Relaxed structures from a DFT study of the aqueous cleavage of the Zn-Se bond of Zn(OH)(H2O)2-SeH (a cluster model of ZnSe) by H3PO4; 3 further explicit waters

They can include metastable forms and fragments. Learned potentials proposed many of the starting structures.

The reactants' complex (15 H, 10 O, 1 P, 1 Se and 1 Zn atoms, singlet), relaxed in B3LYP-D4 in a continuum of water:
28
pbc="F F F"
O -0.508 -0.067 2.046
Zn 1.032 -1.284 1.49
O 2.545 0.082 1.275
O 0.611 -1.619 -0.479
Se 1.412 -3.156 2.922
O -1.056 1.585 -0.004
P -1.692 0.841 -1.152
O -1.862 -0.648 -0.968
O -3.103 1.544 -1.419
O -0.913 1.133 -2.512
O -2.679 -1.557 1.471
O 1.581 2.097 -0.136
O 1.614 0.294 -2.166
H -0.675 0.613 1.336
H 2.941 0.358 2.117
H 2.244 0.916 0.811
H -0.34 -1.379 -0.658
H 1.115 -1.03 -1.093
H 2.213 -3.882 1.918
H -1.341 -0.609 2.038
H 0.59 2.034 -0.079
H -3.671 1.077 -2.056
H -3.551 -1.202 1.699
H -2.508 -1.255 0.543
H 2.3 0.257 -2.85
H 1.817 3.031 -0.036
H 0.028 0.798 -2.506
H 1.855 1.028 -1.552

The products' complex (15 H, 10 O, 1 P, 1 Se and 1 Zn atoms, singlet), relaxed in B3LYP-D4 in a continuum of water:
28
pbc="F F F"
O 0.276 -1.454 1.147
Zn 1.081 -0.567 -0.46
O 3.026 -0.315 -0.072
O 0.834 -1.701 -2.086
Se 3.163 1.928 2.225
O -1.642 2.804 -1.36
P -1.282 1.488 -0.535
O 0.18 1.135 -0.777
O -2.284 0.449 -0.946
O -1.469 1.931 0.971
O -1.568 -1.218 -2.971
O 0.125 0.746 2.696
O -2.241 -1.911 0.446
H -0.666 -1.72 0.929
H 3.571 -0.044 -0.831
H 3.16 0.393 0.636
H -0.088 -1.563 -2.486
H 0.94 -2.656 -1.948
H 3.829 1.079 3.23
H -1.062 3.566 -1.191
H -2.336 -1.081 -0.083
H 0.196 -0.76 1.853
H -1.879 -0.562 -2.295
H -1.571 -0.741 -3.815
H 1.043 1.132 2.637
H -0.127 0.791 3.632
H -2.347 -2.633 -0.192
H -0.864 1.486 1.644

An intermediate (15 H, 10 O, 1 P, 1 Se and 1 Zn atoms, singlet), relaxed in B3LYP-D4 in a continuum of water:
28
pbc="F F F"
O -0.05 2.432 2.265
Zn 0.867 1.07 1.052
O -2.599 2.702 1.7
O 0.615 -0.577 2.275
Se 3.181 1.354 0.477
O -1.845 -1.178 0.014
P -1.721 0.218 -0.744
O -2.918 1.039 -0.378
O -1.795 -0.096 -2.298
O -0.351 0.818 -0.468
O 0.456 -2.467 0.384
O 2.284 -1.425 -1.315
O 0.425 -1.051 -3.323
H -1.032 2.56 2.067
H -3.166 2.389 2.42
H 0.353 3.315 2.243
H -0.214 -0.553 2.78
H 0.562 -1.387 1.7
H 2.887 2.239 -0.664
H -1 -1.707 0.077
H -2.763 2.077 0.941
H -0.946 -0.484 -2.686
H 0.505 -3.43 0.483
H 3.077 -1.927 -1.561
H 2.616 -0.621 -0.852
H 1.166 -2.202 -0.256
H 0.293 -1.932 -3.707
H 1.112 -1.175 -2.625

The products' complex (15 H, 10 O, 1 P, 1 Se and 1 Zn atoms, singlet), relaxed in B3LYP-D4 in a continuum of water:
28
pbc="F F F"
O -0.042 -1.29 1.012
Zn 1.083 -0.245 -0.454
O 2.36 -1.955 -0.775
O -2.538 -1.836 0.085
Se 0.081 1.158 3.435
O -2.022 2.982 -0.973
P -1.557 1.556 -0.412
O -0.047 1.481 -0.384
O -2.256 0.534 -1.266
O -2.126 1.512 1.072
O 2.405 0.78 -1.814
O -0.133 -0.985 -2.064
O 2.364 0.332 1.153
H -0.963 -1.527 0.722
H 2.719 -2.315 0.052
H 1.911 -2.703 -1.202
H -3.223 -1.79 0.768
H -2.6 -0.981 -0.405
H -0.298 -0.039 4.209
H -1.653 3.743 -0.491
H 1.807 0.578 1.936
H -0.154 -0.679 1.774
H 2.82 0.201 -2.475
H 1.95 1.468 -2.325
H -1 -0.521 -1.942
H -0.333 -1.932 -1.985
H 2.892 1.121 0.952
H -1.448 1.351 1.796
